Q: What does DFT (LDA) give for Cd$_{2}$PSb$_{3}$Sn$_{2}$ (C2, #5)?
A: The bulk elastic modulus is 50 GPa.

Q: What does r²SCAN+D3(BJ) give for Hf$_{3}$S$_{4}$Te$_{2}$ (C2/m, #12) (remark: doubtful: the average over energy may be far from the value at the Fermi level itself, and can even change the other way)?
A: The density of states N(E) averaged over approximately E$_{F}$ ± 0.4 eV is 0.134 states/eV per atom.

Task: estimate the DFT-PBEsol result for Co substituting for Ni in B20 NiSi (P213) (6.25% Co).
Answer: density of states N(E) averaged over approximately E$_{F}$ ± 0.4 eV 0.349 states/eV per atom

Q: What does BLYP give for CaMgSe$_{2}$ (Amm2, #38) (remark: doubtful: it includes the strain energy of another functional's geometry)?
A: The enthalpy of mixing ΔH$_{mix}$ from the P63mc end members MgSe and CaSe is 57.77 meV per atom.

Q: What does GAM give for the (1 0 0) facet of AgSn (I4/m, #87) (10.6 Å thick film)?
A: The vacuum work function is 4.03 eV.

Task: estimate the DFT (LDA) result for a sheet of Pt$_{3}$S$_{8}$Sn (P2/m, #10) (1 monolayer) (remark: doubtful: it includes the strain energy of another functional's geometry).
Answer: formation enthalpy -0.48 eV/atom

Q: What does BEEF-vdW give for Nb4Mo3Fe (Pmmm)?
A: The density of states N(E) averaged over approximately E$_{F}$ ± 0.4 eV is 0.720 states/eV per atom, the spin polarization around the Fermi energy is 9.05 % and the highest spin moment of any atom is 0.749 μ_B.

Task: estimate the DFT (r2SCAN) result for the P$_{\mathrm{O}}$ defect in Cu$_{6}$O$_{8}$Zn (I4/mmm, #139) (site fraction 1/16).
Answer: cell length c 9.176 Å, ⟨d$_{NN}$⟩ (dopant site, 3-fold coordination) 2.140 Å and change in average atomic volume 4.243 %

Task: estimate the r²SCAN+rVV10 result for the Pt$_{\mathrm{Al}}$ defect in w-aluminum nitride (site fraction 1/36).
Answer: total spin magnetic moment of the cell 3 μ_B and highest spin moment of any atom 1.149 μ_B

Task: estimate the SOGGA result for the (1 1 0) facet of Al$_{3}$CoCuNi (P4mm, #99) (4.1 Å thick film).
Answer: vacuum work function 4.76 eV

Task: estimate the MACE-MPA-0 (machine-learned potential) result for the Te$_{\mathrm{i}}^{×}$ defect in Cd$_{6}$SSe$_{2}$Te$_{3}$ (Pmm2, #25) (24 atoms per supercell, pure elements as reference).
Answer: ΔE$_{f}$ 1.46 eV

Task: estimate the Hartree-Fock result for Ge5Si7 (P-4m2).
Answer: calculated largest spacing between adjacent energy levels near the Fermi level 6.089 eV and calculated ε(lowest unoccupied) − ε(highest occupied) 6.089 eV

In experiments on Y2O3 (Ia-3), the electron affinity is 1.84 eV.
Task: estimate the HSEsol result for the (0 0 1) facet of Gd2S3-type yttria (Pnma, #62) (12.8 Å thick film).
Answer: EA 1.23 eV

Q: What does vdW-DF-cx give for the (110) surface of MgZr2Mo (P4/mmm) (9.6 Å film)?
A: The calculated band-gap energy is 0.00 eV.

Task: estimate the DFT (r2SCAN) result for the (1 0 0) facet of CaGePt$_{2}$Si (P4/nmm, #129) (8.5 Å thick film).
Answer: density of states N(E) averaged over approximately E$_{F}$ ± 0.2 eV 0.528 states/eV per atom

Task: estimate the DFT (r2SCAN) result for Ag$_{2}$CaSn$_{2}$ (Fmmm, #69).
Answer: cell volume per atom 24.5 Å^3/atom

Q: What does rev-vdW-DF2 give for the Pb$_{\mathrm{Bi}}$ defect (site 2 of 3) in Bi$_{4}$La$_{2}$Rh (P$\bar{4}$m2, #115) (site fraction 1/16)?
A: The ΔE$_{sub}$ is 0.31 eV.

Q: What does DFT (r2SCAN) give for the (0001) facet of Co$_{2}$NbNi (R$\bar{3}$m, #166) (12.3 Å thick film)?
A: The total magnetic moment per atom is 0.29 Bohr magnetons per atom.

Task: estimate the DFT (r2SCAN) result for the (110) surface of Nb4RhPt3 (P4/mmm) (3.9 Å film).
Answer: density of states N(E) averaged over approximately E$_{F}$ ± 0.2 eV 1.029 states/eV per atom

Q: What does hybrid DFT (HSE06) give for the v$_{\mathrm{Ta}}^{×}$ defect in NbO$_{6}$Ta$_{2}$ (P4$_{2}$/mnm, #136) (36-atom simulation cell)?
A: The density of states N(E) averaged over approximately E$_{F}$ ± 0.4 eV is 0.177 states/eV per atom.

Q: What does r²SCAN+D3(BJ) give for the Ge$_{\mathrm{Ga}}$ defect (next to 1 As and 3 Sb) in As$_{3}$Ga$_{2}$In$_{5}$Sb$_{4}$ (Cm, #8) (site fraction 1/6) (remark: doubtful: it includes the strain energy of another functional's geometry)?
A: The ΔE$_{sub}$ is 1.00 eV.

Q: What does PET-OMat-S (machine-learned potential) give for a neutral Pt vacancy (site 5 of 5) in Pt5Cu4 (P1) (36-atom cell, Pt-rich)?
A: The ΔE$_{f}$ is 1.39 eV.

Q: What does hybrid DFT (HSE06) give for Cu2HgGeS3Te (Cm)?
A: The calculated E$_{g}$ (direct) is 0.908 eV and the m$_{h}$* (harmonic average over directions) is 0.398 m0.

Task: estimate the HSE03 result for the (10$\bar{1}$0) facet of HfMgN$_{2}$ (R$\bar{3}$m, #166) (5.5 Å thick film) (remark: doubtful: the gap is so narrow that the bands may be crossed or inverted).
Answer: calculated band-gap energy 0.14 eV

Q: What does PBEsol+D3(BJ) give for the P$_{\mathrm{S}}$ defect in AgCuGeHgS$_{4}$ (I$\bar{4}$, #82) (site fraction 1/16) (remark: doubtful: it includes the strain energy of another functional's geometry)?
A: The ΔE$_{sub}$ is 1.39 eV.

Task: estimate the DFT-PBEsol result for the (0 1 0) facet of B$_{2}$Ir$_{2}$Tb (Fddd, #70) (9.2 Å thick film).
Answer: mean distance to the closest neighbouring atom 2.186 Å, slab thickness between the outermost nuclei 7.920 Å and minimum nearest-neighbour distance 1.969 Å

Q: What does TM give for the v$_{\mathrm{Ge}}^{×}$ defect in Ca$_{2}$GeIr$_{2}$Si (P4mm, #99) (24 atoms per supercell, pure elements as reference) (remark: doubtful: it includes the strain energy of another functional's geometry)?
A: The ΔE$_{f}$ is 3.13 eV.

Task: estimate the PBEsol+SOC result for GdScSi (I4/mmm, #139).
Answer: total magnetic moment per atom 2.59 Bohr magnetons per atom

Task: estimate the PBEsol+DMFT result for the (1 0 1) facet of Br$_{2}$Cl$_{4}$K$_{2}$Mn (I4/mmm, #139) (5.7 Å thick film).
Answer: maximum long-time d-shell magnetic moment in the paramagnetic phase 3.307 μ_B and largest instantaneous d-shell magnetic moment 3.515 μ_B

Task: estimate the hybrid DFT (HSE06) result for CuMgP (P6$_{3}$mc, #186).
Answer: calculated band-gap energy 1.01 eV

Task: estimate the HSE06+D3(BJ) result for HfS$_{6}$SnTi (R3, #146).
Answer: calculated E$_{g}$ (direct) 1.583 eV and m$_{h}$* (harmonic average over directions) 0.726 m0

Q: What does mBEEF give for CoRh$_{2}$ (P$\bar{3}$m1, #164) (remark: doubtful: it includes the strain energy of another functional's geometry)?
A: The formation enthalpy is 0.01 eV/atom.